Calculated properties

[MACE-MPA-0+D3(BJ) (machine-learned potential)] Pb4SSe2Te [P-4m2, tetragonal] (remark: doubtful: it relaxed to a cell whose proportions differ from the given one's by over 8%): ΔHf = -0.27 eV/atom
[rVV10] Ga2As2Se3Te3 [P2/m, monoclinic]: frequency of the lowest Γ-point optical mode (negative values denote imaginary frequencies) = -76.52 1/cm
[DFT-HSE06] V2MoNi [P4/mmm, tetragonal], 3 GPa: density of states within about 0.2 eV of the Fermi energy = 0.904 states/eV per atom
[DFT (LDA)] Nb2V2Si4As3P [I4mm, tetragonal]: density of states within about 0.4 eV of the Fermi energy = 0.294 states/eV per atom